Simulation summary

crystal & system & method & remark & result \\
\hline
amorphous Si3N4 with 4.3 NH2 and 4.3 NH per nm² & reaction N-H* + HfCl4 → N-HfCl3* + HCl at a full inhibitor layer of dichlorodimethylsilane (bound by SiMe2Cl2 + H* → SiC2H6Cl* + HCl; 2.6 per nm²), 1.16 nm² cell & rev-vdW-DF2//r2SCAN+rVV10 & not checked against measurements; its edge-sharing tetrahedra may be unusually reactive; one patch of a glass that a learned potential made; the slab has a lower form & apparent activation energy relative to the separated reactants 0.93 eV; ΔE‡ (from the adsorbed state) 1.46 eV; ΔE‡ shift of the TS level by the inhibitor (inhibited − uninhibited, best site on each) 2.00 eV; reaction energy from the separated reactants to the adsorbed products 0.11 eV; reaction energy from the separated reactants to the separated products 0.43 eV \\
a-SiO$_{2}$ with an OH site density of 4.1 sites/nm² & reaction [C6H4N3]* + Ru(tmm)(CO)3 → [C6H4N3]Ru(tmm)(CO)2* + CO (Ru(tmm)(CO)3 = tricarbonyl(trimethylenemethane)ruthenium) at a full inhibitor layer of benzotriazole (bound by benzotriazole + OH* → C6H4N3* + H2O; 2.1 per nm²), 1.45 nm² periodic slab model & r2SCAN+rVV10 & not checked against measurements; from a constrained structure, not a true saddle; one patch of a glass that a learned potential made; the slab has a lower form; the true top may be higher & apparent activation energy relative to the separated reactants 0.33 eV; ΔE‡ (from the adsorbed state) 1.12 eV \\